oxidation of the Si–Ge bond in the SiGe cluster model Si(OH)3-GeH3 by H2SO5 in aqueous solution, 3 additional explicit water molecules, 1 M preassociated etchant, stepwise oxidation; ωB97M-V/SMD//B3LYP-D4 (remark: this method missed its lab check); reactant complex (RC) electronic energy relative to infinitely separated reactants: -46.3 kJ/mol; electronic energy of the first transition structure (Si–O formation accompanied by 2 H transfers) measured from the reactants at infinite separation: 11.9 kJ/mol; ΔEel(separated reactants → intermediate adduct): -12.2 kJ/mol; electronic energy of the second transition state relative to the separated reactants (Ge-O forms, Si-Ge breaks, O-O breaks and 2 H transfers): 23.8 kJ/mol; Eel(product complex) − Eel(separated reactants): -536.0 kJ/mol